Calculations on BaHfTa2O8 [P-3m1] with CHGNet 0.3.0 (machine-learned potential) yield a lowest optical phonon at the zone centre (negative if imaginary) of -67.42 cm⁻¹.

Calculations on C2N2O6S2 [C2/c] (at 1.5 GPa) with rVV10 yield a lowest optical phonon at the zone centre (negative if imaginary) of 60.85 cm⁻¹.

With PET-OMAD-S (machine-learned potential), we obtain for Re8V [I4/mmm, No. 139] a lowest optical phonon at the zone centre (negative if imaginary) of -79.29 cm⁻¹.

With DFT-PBEsol, we obtain for Hf3PO [Cmcm, No. 63] a lowest optical phonon at the zone centre (negative if imaginary) of 89.94 cm⁻¹.

With PET-OMat-S (machine-learned potential), we obtain for NiCo6Fe2Lu3 [R-3m, No. 166] a lowest optical phonon at the zone centre (negative if imaginary) of 64.29 cm⁻¹.

Calculations on Sc5LaSiSe3S2 [Cm, No. 8] with PET-OMat-S (machine-learned potential) yield a lowest optical phonon at the zone centre (negative if imaginary) of 100.5 cm⁻¹.

With PET-OMat-S (machine-learned potential), we obtain for NiPt6ReMn [Fmm2, No. 42] a lowest optical phonon at the zone centre (negative if imaginary) of 79.04 cm⁻¹.

With rVV10, we obtain for C7H10NO5P [P-1, No. 2] a lowest optical phonon at the zone centre (negative if imaginary) of 43.58 cm⁻¹.

Calculations on CoCu3 [Immm, No. 71] with MACE-MPA-0 (machine-learned potential) yield a lowest optical phonon at the zone centre (negative if imaginary) of -84.63 cm⁻¹.

Calculations on RhTeBr [P3m1, No. 156] with vdW-DF yield a lowest optical phonon at the zone centre (negative if imaginary) of 98.60 cm⁻¹.

With PET-OMat-S (machine-learned potential), we obtain for Sn2TiNbSe8 [C2/m, No. 12] a lowest optical phonon at the zone centre (negative if imaginary) of -118.7 cm⁻¹.

With SG4, we obtain for AgHBr2 [I4/mcm, No. 140] a lowest optical phonon at the zone centre (negative if imaginary) of -30.48 cm⁻¹, a mean electronic relative permittivity of 5.628 and a long-wavelength refractive index (mean over directions) of 2.372.

With PET-MAD-S 1.6+D3(BJ) (machine-learned potential), we obtain for CH4N2O [P2_12_12, No. 18] (at 2 GPa) a lowest optical phonon at the zone centre (negative if imaginary) of 56.90 cm⁻¹.

Calculations on RhTa [R-3m, No. 166] with PET-MAD-S 1.6 (machine-learned potential) yield a lowest optical phonon at the zone centre (negative if imaginary) of 78.08 cm⁻¹.

Calculations on ZnHg2MgTe4 [R3m, No. 160] with PET-MAD-S 1.6 (machine-learned potential) yield a lowest optical phonon at the zone centre (negative if imaginary) of -31.48 cm⁻¹.

With DFT-PBEsol, we obtain for CaGeS2 [Fd-3m, No. 227] a lowest optical phonon at the zone centre (negative if imaginary) of 35.04 cm⁻¹, an onset of strong absorption (10 per μm) of 2.533 eV, a reflectance at 589 nm of 34.59 %, a refractive index at 589 nm of 3.851, an extinction coefficient at 589 nm of 0.140 and a refractive index at 193 nm of 0.675.

Calculations on ScAl6GaP8 [P3m1] with PET-MAD-S 1.6 (machine-learned potential) yield a lowest optical phonon at the zone centre (negative if imaginary) of 15.15 cm⁻¹.

Calculations on HfTi2C2 [P3m1] with PET-OMat-S (machine-learned potential) yield a lowest optical phonon at the zone centre (negative if imaginary) of -37.22 cm⁻¹.

Calculations on Ca2Zr2S3O3 [Fmm2] with PET-OMat-S (machine-learned potential) yield a lowest optical phonon at the zone centre (negative if imaginary) of -98.42 cm⁻¹.

With SevenNet-0 (machine-learned potential), we obtain for Mn3PbGe2 [P6/mmm] a lowest optical phonon at the zone centre (negative if imaginary) of 32.54 cm⁻¹.

With PET-OMat-S (machine-learned potential), we obtain for NbNa2Br4I2 [I4/mmm, No. 139] a lowest optical phonon at the zone centre (negative if imaginary) of -78.18 cm⁻¹.

With PET-OMAD-S (machine-learned potential), we obtain for Bi2SnHg [Fm-3m, No. 225] a lowest optical phonon at the zone centre (negative if imaginary) of 52.82 cm⁻¹.

With DFT-r2SCAN, we obtain for Mo3NP [Cmcm, No. 63] a lowest optical phonon at the zone centre (negative if imaginary) of -106.3 cm⁻¹.

Calculations on dinickel silicide (Ni2Si) [Fm-3m, No. 225] (on the lattice of Pd2Si) with DFT (LDA) yield a lowest optical phonon at the zone centre (negative if imaginary) of 146.0 cm⁻¹.

Calculations on Co9WVTi [R3m, No. 160] with PET-OMat-S (machine-learned potential) yield a lowest optical phonon at the zone centre (negative if imaginary) of 118.4 cm⁻¹.

With EAM (force field), we obtain for Ti3Co4Cu [R-3m] a lowest optical phonon at the zone centre (negative if imaginary) of 95.80 cm⁻¹.

Calculations on perfluoronaphthalene (C10F8) with HSE06+D3(BJ) yield a lowest optical phonon at the zone centre (negative if imaginary) of 19.12 cm⁻¹.

Calculations on RuV2 [P-3m1, No. 164] with DFT-PBEsol yield a lowest optical phonon at the zone centre (negative if imaginary) of 205.8 cm⁻¹.

Calculations on Sn2AlPt9 [P4/mmm, No. 123] with MACE-MPA-0 (machine-learned potential) yield a lowest optical phonon at the zone centre (negative if imaginary) of 47.62 cm⁻¹.

Calculations on Sc2In3BN6 [P3m1] with DFT-PBEsol yield a lowest optical phonon at the zone centre (negative if imaginary) of -604.7 cm⁻¹.

Calculations on InHgPS [R3m, No. 160] with PET-OMat-S (machine-learned potential) yield a lowest optical phonon at the zone centre (negative if imaginary) of 33.40 cm⁻¹.

Calculations on Al5NiWTa [Pmm2, No. 25] with DFT-PBEsol yield a lowest optical phonon at the zone centre (negative if imaginary) of 109.1 cm⁻¹.